1. gas-phase ligand-exchange reaction CuCl + SiH₂I₂ → CuI + SiH₂ClI: r2SCAN-D4//ωB97X-D3(BJ) (remark: not checked against measurements; the saddle lies below the separated products) singlet TS enthalpy relative to isolated reactants (T = 298 K) -90.3 kJ mol⁻¹
2. gas-phase oxidative addition WCp2 + SiH4 → WH(SiH3)Cp2: ωB97M-V//ωB97X-D3(BJ) (remark: this method missed its lab check on activation energies; spin-contaminated; strong spin-orbit coupling is left out) singlet TS enthalpy relative to isolated reactants (T = 298 K) 29.9 kJ mol⁻¹
3. gas-phase reaction Ir(C5Me5)(CO)2 + H2 → IrH(CO)2 + C5Me5H: CCSD(T)//PBE0-D3(BJ) (remark: not checked against measurements; the saddle lies below the separated products; oxidative addition wasn't searched) single-step enthalpy barrier at 298 K from separated reactants 163.3 kJ mol⁻¹
4. the gas-phase reaction SiCl3(OiPr) → SiCl3(OH) + propene: ωB97M-V//PBE0-D3(BJ) (remark: not checked against measurements) ΔH^‡(298 K), single step 219.9 kJ mol⁻¹, activation Gibbs energy ΔG‡ at 298 K and 1 bar for a single step 217 kJ mol⁻¹, activation Gibbs energy ΔG‡ at 500 K and 1 bar for a single step 214 kJ mol⁻¹, activation Gibbs energy ΔG‡ at 700 K and 1 bar for a single step 212 kJ mol⁻¹
5. gas-phase reaction GeCl3(NEtMe) → GeHCl3 + MeN=CHMe: ωB97M(2)//PBE0-D3(BJ) (remark: not checked against measurements) ΔH^‡(298 K), single step 280.1 kJ mol⁻¹
6. the gas-phase reaction MoOF4 + Si(OH)2(OSiH3)2 → Mo(OSi(OH)(OSiH3)2)(OH)F4, second reactant: a molecular model of a geminal silanol; surface modeled: silica: PBE0-D3(BJ)//ωB97X-D3(BJ) (remark: not checked against measurements) singlet TS enthalpy relative to isolated reactants (T = 298 K) 78.4 kJ mol⁻¹
7. gas-phase reaction Sn(OEt)4 + HF → SnF(OEt)3 + EtOH: r2SCAN-D4//PBE0-D3(BJ) (remark: not checked against measurements; the saddle lies below the separated products; the reactants first form a complex; the barrier from the reactants' complex may be much higher) single-step enthalpy barrier at 298 K from separated reactants -48.4 kJ mol⁻¹
8. the gas-phase reaction Pb(OiPr)2 → Pb(OH)(OiPr) + propene: ωB97M-V//PBE0-D3(BJ) (remark: not checked against measurements) ΔH^‡(298 K), single step 251.7 kJ mol⁻¹, activation Gibbs energy ΔG‡ at 298 K and 1 bar for a single step 252 kJ mol⁻¹, activation Gibbs energy ΔG‡ at 500 K and 1 bar for a single step 252 kJ mol⁻¹, activation Gibbs energy ΔG‡ at 700 K and 1 bar for a single step 251 kJ mol⁻¹
9. gas-phase reaction MoOF4 + SiH(OSiH3)3 → MoH(O)F3 + SiF(OSiH3)3, second reactant: a molecular model of a hydride; surface modeled: silica: PW6B95-D3(BJ)//ωB97X-D3(BJ) (ωB97X-V for some structures) (remark: not checked against measurements; part of the path wasn't followed, so the barrier may be higher) singlet TS enthalpy relative to isolated reactants (T = 298 K) 52.8 kJ mol⁻¹
10. formation of NbCl₄ and CH₃Cl from NbCl₅ and CH₃ via gas-phase abstraction: r2SCAN-D4//ωB97X-D3(BJ) (remark: the same calculation in ωB97M-V missed its lab check on activation energies) doublet TS enthalpy relative to isolated reactants (T = 298 K) 5.0 kJ mol⁻¹
11. gas-phase abstraction Ir(MeCp)(chd) + NH2 → Ir(cyclo[C(CH2)CHCHCHCH])(chd) + NH3, chd: 1,3-cyclohexadiene: PW6B95-D3(BJ)//ωB97X-D3(BJ) (remark: the same calculation in ωB97M-V missed its lab check on activation energies) doublet TS enthalpy relative to isolated reactants (T = 298 K) 14.8 kJ mol⁻¹
12. the gas-phase protolysis TiBr4 + (CH3)2NNH2 → Ti(CH3N(CH3)NH)Br3 + HBr: PW6B95-D3(BJ)//ωB97X-D3(BJ) (remark: the same calculation in ωB97M-V missed its lab check on activation energies) singlet TS enthalpy relative to isolated reactants (T = 298 K) 4.0 kJ mol⁻¹
13. gas-phase reaction Si(CH3)3(OCH3) + HOSiH2OSiH2OH → Si(CH3)3(OSiH2OSiH2OH) + CH3OH, path: proton relay through the neighboring OH; second reactant: a molecular model of a pair of neighbouring silanols; surface modeled: silica: PW6B95-D3(BJ)//ωB97X-D3(BJ) (remark: not checked against measurements; the direct proton transfer may be lower) singlet TS enthalpy relative to isolated reactants (T = 298 K) 111.5 kJ mol⁻¹
14. gas-phase ligand exchange Ru(CH3)Cp(CO)2 + AlH3 → RuHCp(CO)2 + AlH2(CH3): PBE0-D3(BJ)//ωB97X-D3(BJ) (remark: not checked against measurements) singlet TS enthalpy relative to isolated reactants (T = 298 K) 73.0 kJ mol⁻¹
15. gas-phase protolysis Ir(acac)3 + HCl → Ir(acac)2Cl + Hacac, Hacac: acetylacetone (enol), acac: acetylacetonate: ωB97M-V//ωB97X-D3(BJ) (remark: this method missed its lab check on activation energies) singlet TS enthalpy relative to isolated reactants (T = 298 K) 108.5 kJ mol⁻¹
16. homogeneous gas-phase protolytic reaction between SiCl₄ and N₂H₄ producing SiCl₃NHNH₂ and HCl: CCSD(T)//ωB97X-D3(BJ) (remark: the same calculation in ωB97M-V missed its lab check on activation energies) singlet TS enthalpy relative to isolated reactants (T = 298 K) 59.7 kJ mol⁻¹
17. gas-phase reaction HfCp2Cl2 + SiH(OSiH3)3 → Hf(Si(OSiH3)3)CpCl2 + CpH, second reactant: a molecular model of a hydride; surface modeled: silica: PW6B95-D3(BJ)//ωB97X-D3(BJ) (remark: not checked against measurements) singlet TS enthalpy relative to isolated reactants (T = 298 K) 216.4 kJ mol⁻¹
18. the gas-phase reaction In(NEt2)3 → In(NHEt)(NEt2)2 + C2H4: CCSD(T)//PBE0-D3(BJ) (remark: not checked against measurements) ΔH^‡(298 K), single step 252.3 kJ mol⁻¹
19. the gas-phase reaction Sn(vinyl)4 → SnH(vinyl)3 + C2H2: PBE0-D3(BJ) (remark: not checked against measurements) ΔH^‡(298 K), single step 322.6 kJ mol⁻¹, STS − S_reactants at 298 K and 1 bar, single step 2 J/(mol K)
20. gas-phase reaction ZrCl3(OMe) → ZrHCl3 + HCHO: ωB97M(2)//PBE0-D3(BJ) (remark: not checked against measurements; the saddle lies below the separated products) ΔH^‡(298 K), single step 252.9 kJ mol⁻¹
21. gas-phase reaction GeH3(NHtBu) → GeH2 + tBuNH2: ωB97M-V//PBE0-D3(BJ) (remark: not checked against measurements) ΔH^‡(298 K), single step 227.2 kJ mol⁻¹, activation Gibbs energy ΔG‡ at 298 K and 1 bar for a single step 227 kJ mol⁻¹, activation Gibbs energy ΔG‡ at 500 K and 1 bar for a single step 226 kJ mol⁻¹, activation Gibbs energy ΔG‡ at 700 K and 1 bar for a single step 226 kJ mol⁻¹
22. the gas-phase reaction Hf(NEtMe)4 → HfH(NEtMe)3 + MeN=CHMe: r2SCAN-D4//PBE0-D3(BJ) (remark: not checked against measurements; the saddle lies below the separated products) ΔH^‡(298 K), single step 160.2 kJ mol⁻¹
23. gas-phase reaction SiCl3(NiPr2) → SiCl3(NHiPr) + propene: CCSD(T)//PBE0-D3(BJ) (remark: not checked against measurements) ΔH^‡(298 K), single step 286.1 kJ mol⁻¹
24. gas-phase ligand-exchange reaction TiF₄ + SiH(CH₃)₃ → TiHF₃ + SiF(CH₃)₃: CCSD(T)//ωB97X-D3(BJ) (remark: not checked against measurements; its basis overbinds saddles with such heavy atoms, so the barrier is probably too low) singlet TS enthalpy relative to isolated reactants (T = 298 K) 85.3 kJ mol⁻¹
25. gas-phase reaction InEt2(hmds) → InHEt(hmds) + C2H4, hmds: bis(trimethylsilyl)amido: r2SCAN-D4//PBE0-D3(BJ) (remark: not checked against measurements) ΔH^‡(298 K), single step 163.6 kJ mol⁻¹
26. gas-phase reaction InEt3 + HF → InEt2F + C2H6: PBE0-D3(BJ) (remark: not checked against measurements; the reactants first form a complex; the barrier from the reactants' complex may be much higher) single-step enthalpy barrier at 298 K from separated reactants -9.8 kJ mol⁻¹, ΔS_act at 298 K, 1 bar (one step, reactants at infinite separation) -148 J/(mol K)
27. gas-phase reaction GeMe3(NMe2) → GeHMe3 + MeN=CH2: ωB97M-V//PBE0-D3(BJ) (remark: not checked against measurements) ΔH^‡(298 K), single step 336.6 kJ mol⁻¹, activation Gibbs energy ΔG‡ at 298 K and 1 bar for a single step 336 kJ mol⁻¹, activation Gibbs energy ΔG‡ at 500 K and 1 bar for a single step 336 kJ mol⁻¹, activation Gibbs energy ΔG‡ at 700 K and 1 bar for a single step 336 kJ mol⁻¹
28. the gas-phase abstraction SiH2Cl2 + H → SiH2Cl + HCl: CCSD(T)//ωB97X-D3(BJ) (remark: the same calculation in ωB97M-V missed its lab check on activation energies; part of the path wasn't followed, so the barrier may be higher) doublet TS enthalpy relative to isolated reactants (T = 298 K) 53.8 kJ mol⁻¹
29. gas-phase reaction Sc(acac)3 → Sc(CH3C(O)CHC(CH2)O)(acac) + Hacac, Hacac: acetylacetone (enol), acac: acetylacetonate: rev-vdW-DF2//ωB97M-V (remark: the same calculation in ωB97M-V missed its lab check on main-group barriers; the saddle lies below the separated products) ΔH‡_298 (single step) 158.6 kJ mol⁻¹
30. gas-phase reaction SiH3N(C(CH3)(NCH3))(CH3) → HMe-amd + SiH2, HMe-amd: N,N'-dimethylacetamidine: rev-vdW-DF2//PBE0-D3(BJ) (remark: the same calculation in ωB97M-V missed its lab check on main-group barriers; the saddle lies below the separated products) ΔH‡_298 (single step) 114.7 kJ mol⁻¹
31. TiCl₄ + HN(CH₃)₂ → Ti(N(CH₃)₂)Cl₃ + HCl (protonolysis, gas phase): r2SCAN-D4//ωB97X-D3(BJ) (remark: the same calculation in ωB97M-V missed its lab check on activation energies) singlet TS enthalpy relative to isolated reactants (T = 298 K) 33.3 kJ mol⁻¹
32. gas-phase reaction ZrCl3(OEt) → ZrCl3(OH) + C2H4: CCSD(T)//PBE0-D3(BJ) (remark: not checked against measurements) ΔH^‡(298 K), single step 254.8 kJ mol⁻¹